DFT results

## NaSr3RuO6 (R-3c)
HSE06 hybrid DFT results
computed band gap: 2.9 eV

## zincblende magnesium monosulfide, gap: own, wavelength: 633, height: 127
MPB, on r2SCAN+rVV10 results
least pitch of two waveguides at 633 nm: 1067 nm

## 2H-aluminium nitride
DD-r2SCANH results
excess of the least direct gap over the band gap by DD-r2SCANH: 0.00 eV

## HfNi12Zn3 (P4/mmm)
r2SCAN meta-GGA results
remark: the magnetic order is undecided
magnetic moment: 0.3 μB/atom